Simulation summary

* beta-CSi: CHGNet 0.3.0 (machine-learned potential) B0 219 GPa; vs experimental value: bulk modulus 220 GPa (β)
* ordered Sn0.5Si0.25Ge0.25S2 in C2, no. 5: PET-OMat-S (machine-learned potential) B0 15 GPa
* ordered Zn0.5Cd0.5S in P-4m2, no. 115: PBE B0 61 GPa
* face-centered cubic Pd: r2SCAN B0 187 GPa; vs experimental value: bulk modulus 189 GPa (fcc, 293 K, adiabatic)
* FHNa2 in P4/mmm, no. 123: PET-MAD-S 1.6 (machine-learned potential) B0 34 GPa
* PdNi7Ge4Si4 in Pm: MACE-MPA-0 (machine-learned potential) B0 144 GPa
* AlN3Sc2 in C2/m, no. 12: MACE-MPA-0 (machine-learned potential) B0 214 GPa
* ordered Hf0.25Ti0.25Zr0.5O2 in C222, no. 21: MACE-MPA-0+D3(BJ) (machine-learned potential) B0 166 GPa